Computed values

## rhombohedral AlF3
HSE06 results
lattice thermal conductivity along a at 300 K by the Boltzmann equation in HSE06: 16.69 W/(m K)
lattice thermal conductivity along b at 300 K by the Boltzmann equation in HSE06: 16.69 W/(m K)
lattice thermal conductivity along c at 300 K by the Boltzmann equation in HSE06: 19.79 W/(m K)
free path beyond which half of the heat is carried at 300 K by the Boltzmann equation in HSE06: 9.0 nm
mean lattice thermal conductivity with one isotope of each element at 300 K by the Boltzmann equation in HSE06: 17.72 W/(m K)
share of the heat-carrying phonons' scattering that is by four-phonon collisions at 300 K by the Boltzmann equation in HSE06: 9.0 %
expt.: AlF3 (phase not stated): thermal conductivity = 0.31 W/(m K) (cross-plane, 0.194-0.544 um film on sapphire)

## AlPRb (space group C2/m, #12)
r²SCAN results
formation energy: -0.58 eV/atom

## CuDy2Pd (space group P2_1/m, #11)
r²SCAN results
bulk modulus: 82 GPa

## Mg2PN3 (space group Cmc21), (100) surface
r2SCAN+rVV10 results
surface energy: 1.68 J/m2

## ZnAlON (space group Pmc21)
r2SCANh results
remark: without LO-TO splitting
highest zone-center phonon: 786 cm-1

## BiNaO2 (space group C2/c, #15)
r2SCAN+rVV10 results
shear modulus: 26 GPa
Young's modulus: 67 GPa

## FeIn3 (212) surface (space group P4_2/mnm, #136)
r²SCAN results
surface energy: 0.75 J/m2

## N3VZn2 (space group Cmc2_1, #36)
r²SCAN results
volume: 11.5 Å³/atom

## InLa4Sb2 (space group I-42d, #122)
r2SCAN+rVV10 results
width of the hyperbolic range of photon energy: 0.00 eV
chroma C*: 4
lightness L*: 70
redness a*: -2
yellowness b*: 4
least plasma energy over polarisations: 1.43 eV

## CuGdKO3 (space group C2/m, #12)
r2SCAN+U results
calculated height of the onset of absorption above the band gap: 0.01 eV
birefringence at 589 nm: 0.360
refractive index at 589 nm: 1.83

## wolframite-type O4ScTa
r2SCAN+rVV10 results
binding energy of the lowest exciton with the ions' screening: 0.1635 eV
radius of the lowest exciton with the ions' screening: 3.3 Å
share by which the ions weaken the binding of the lowest exciton, be it direct or indirect: 69 %
phonon energy under which nine tenths of the ions' screening lies: 104 meV

## CdZnSi2P4 (space group I-4)
r²SCAN results
electronic permittivity: 9.63
lowest optical vibration at Γ: 86 cm⁻¹
highest vibration at Γ, with the longitudinal shift: 509 cm⁻¹
largest principal static permittivity: 11.8

## Lu2O5Zr (100) surface (space group C2/m, #12)
r²SCAN results
ionization potential: 5.81 eV

## Pt3Se2 (space group R32, #155)
r²SCAN results
shear modulus: 23 GPa
Young's modulus: 65 GPa

## delafossite AgAlO2 (space group R-3m)
r²SCAN results
bulk modulus: 175 GPa

## AgHg2GaSe4 (space group I-42m)
r²SCAN results
magnetic moment: 0.00 μB/atom